Computed values

Within DFT-r2SCAN, BaSrCdAs2 [Cmc21, #36] (biaxially strained by -3% in the (001) plane) is found to have a mean atomic volume of 30 Å³ per atom.

Within MACE-MPA-0 (machine-learned potential), YScSbAsO8 [I-4m2] is found to have a Debye temperature (elastic) of 482.5 K.

NbTiSiGe3 [C2, #5] was studied in MS0, where its electronic DOS in a window of about ±0.2 eV centered on the Fermi energy equals 0.323 states/eV per atom.

SrPbTi2SnO8 [Cm, #8] was studied in MACE-MPA-0 (machine-learned potential), where its mean atomic volume equals 15 Å³ per atom.

Ca4Zn4S5Se3 [P3m1] was studied in DFT-PBEsol, where its conduction-band effective mass equals 0.24 m0.

HfSnS2Te2 [P3m1, #156] (+2% uniaxial strain parallel to [11-20]) was studied in rVV10, where its mean atomic volume equals 28 Å³ per atom.

Ca6HfSe7S [I4mm, #107] was studied in DFT-r2SCAN, where its ε_s equals 12.

Hg3As2I2 [C2/m, #12] (P = 3 GPa) was studied in r2SCAN+D3(BJ), where its longest Hg–X distance (X = first-shell neighbor) equals 2.970 Å and its change in cell volume equals -9.358 %.

Within DFT-r2SCAN, Ca2Cu2BiAs [P-6m2, #187] is found to have a crystal density of 6.065 g/cc, an average nearest-neighbour interatomic distance of 2.741 Å, a unit-cell edge length a of 4.374 Å, a length of lattice vector c of 8.118 Å and a ⟨d_NN⟩ (Bi site, 3-fold coordination) of 2.525 Å.

Within PET-OMat-S (machine-learned potential), Ti3NiN [Cmcm] (on the lattice of Zr3NiN) is found to have a lowest zone-center optical phonon frequency (negative if imaginary) of 80.75 cm-1.

Within MS-PBEl, TaW [Pmm2, #25] (remark: doubtful: it includes the strain energy of another functional's geometry) is found to have a formation energy per atom of 0.1 eV/atom.

NbZn2 [P6/mmm, #191] was studied in HISS+SOC, where its electronic DOS in a window of about ±0.2 eV centered on the Fermi energy equals 0.234 states/eV per atom and its mean Fermi velocity ⟨v_F⟩ equals 5.549 10⁵ m/s.